Computed values

Compound; Case; Method; Remark; Result
monoclinic ZrO2(001) hydroxylated to 7.5 bridged OH groups/nm²; "N atom (in C8H26HfN4; bonded to H, 2 C and Hf) of reacted Hf(NMe2)4 (turned into C8H26HfN4 (with H2 from the slab, on O)), surface coverage 0.93 nm⁻²"; r2SCAN on r2SCAN+rVV10 geometries; other products may be lower; "Bader charge of N (ground state) -1.21 e; Bader charge of N (with the core hole, counting its charge) -1.22 e; adsorbate's gain of Bader electrons with the core hole (which overstates the charge transfer) 0.12"
a free-standing (100) film of 6 cation layers cut from non-polar orthorhombic (Pbcn) HfO2; indexed on a 4.9 × 5.7 × 5.2 Å cell, at -1.5% biaxial strain, bare; r2SCAN+rVV10; "not checked against measurements; it may have no barrier to the lower form; only metastable"; "surface energy (mean of both faces, relative to the equally strained crystal) 2.48 J/m²; energy relative to the bulk monoclinic (P21/c) phase without strain 873.0 meV per cation; energy above the lowest structure found for this film 115 meV per cation; magnitude of the difference between its faces' vacuum levels 0.00 eV"
Si adatom on WSi2(112) (C11b phase, Si-terminated); surface reconstructed within the as-cleaved cell, lowest-energy structure found; r2SCAN; "not checked against measurements; this form of the face wouldn't be stable in equilibrium; may not be converged with the cell's size"; effective formation energy (against the bulk, stoichiometric crystal at 300 °C) 0.08 eV
antiferrodistortive O3SrTi; point defect Os_{Ti}, charge 0, spin 1, about C1 symmetry, nucleus: Os with 6 O at 1.93 to 2.00 Å, part of the defect and with the most spin; r2SCAN on HSE06 geometries; "transition-metal guests' couplings missed their lab check; some of the distortion may be the host's own; the orbital term is left out, and may be large; the isotropic part lacks core polarization; in a test radical the isotropic part was over 25% off the all-electron value"; axial ¹⁸⁹Os hyperfine coupling b (A∥ = a + 2b) 30.9 MHz
bare Si0.5Ge0.5(100), with buckled dimers (p(2×2)); "etch step (*Ge)(*GeCl)(*Si)SiCl → (*Ge)(*Si)SiCl2 + *Ge (Cl moving from its neighbour; once the site has reacted with 1 Cl2), 1.22 nm² cell"; RPBE//r2SCAN+rVV10; "r2SCAN+rVV10 missed its lab check on barriers; one random arrangement of the alloy"; "activation barrier 1.29 eV; reverse barrier 0.08 eV"
slab model of the orthorhombic Pca21 Hf0.5Zr0.5O2 (100) surface (free-standing, 6 cation layers); polar c axis, alternate Hf and Zr layers, 1 × 2 in-plane cell, bare surfaces, 1 Ba-for-Hf substitution and 1 O vacancy per 51 Å² cell, dopants in the next-to-outermost cation plane at the face that had the lower vacuum level before doping; r2SCAN on r2SCAN+rVV10 geometries; "the same calculation in r2SCAN+rVV10 missed its lab check; includes a lasting rearrangement of the host"; segregation energy from the film's middle (negative if favorable) -0.675 eV per Ba
amorphous indium gallium zinc oxide with an atomic ratio of In:Ga:Zn = 2:1:2; O atom (of those within 4 Å) whose 1s level changes most at an O vacancy (charge +2); LAK with a full core hole on r2SCAN geometries; "such values missed their lab check; a learned potential made the glass; some sites include a lasting rearrangement of the glass"; "onset of the O K-edge absorption (where the cross-section reaches 0.25 Mb, with 1 eV broadening, calibrated to ZnO's measured peak, mean over the 3 sites where it's bonded to 2 In and 2 Zn) 531.36 eV; onset of the O K-edge absorption (where the cross-section reaches 0.25 Mb, with 1 eV broadening, calibrated to ZnO's measured peak, mean over the 3 sites where it's bonded to 3 In and 1 Zn) 531.63 eV; onset of the O K-edge absorption (where the cross-section reaches 0.25 Mb, with 1 eV broadening, calibrated to ZnO's measured peak, mean over the 4 sites where it's bonded to 1 In, 1 Ga and 1 Zn) 531.64 eV; centroid of the O K-edge absorption (over 528 to 548 eV, with 1 eV broadening, calibrated to ZnO's measured peak, mean over 31 sites) 538.39 eV; centroid of the O K-edge absorption (over 528 to 548 eV, with 1 eV broadening, calibrated to ZnO's measured peak, lowest of 31 sites) 537.99 eV; centroid of the O K-edge absorption (over 528 to 548 eV, with 1 eV broadening, calibrated to ZnO's measured peak, highest of 31 sites) 538.97 eV"
zinc-blende GaP; point defect Ga_{P}, charge 0, spin 1, about C3v symmetry, nucleus: Ga with 3 P at 2.33 to 2.36 Å and 1 Ga at 2.50 Å, 2.5 Å from the atom with the most spin, mean of 3 alike; DD-PBE0 on HSE06 geometries; the ground state is unsure; net spin on the atom (in its Voronoi cell) 0.194 electrons